Simulation summary

Compound, Space group, System, Method, Remark, Result
trigonal Li2MnN2, "P-3m1, No. 164", "C_N, 4.17% C", PBEsol, -, net spin magnetization integrated over the cell 35 μB; largest local spin magnetic moment μ_spin 2.473 μB
La3YO6, P3m1, "neutral La vacancy (site 1 of 3), 30-atom cell", PBE, -, net spin magnetization integrated over the cell 2.999 μB; largest local spin magnetic moment μ_spin 0.263 μB
hexagonal K3P, "P6_3/mmc, No. 194", "neutral Va_K (9-fold site), 24-atom cell", PBE, doubtful, net spin magnetization integrated over the cell 0.999 μB
monoclinic ScSbSeTe2, "Cm, No. 8", "Pb_Sc (9-fold site), 1 in 6", PBE+D3(BJ), doubtful, net spin magnetization integrated over the cell 0.455 μB; largest local spin magnetic moment μ_spin 0.095 μB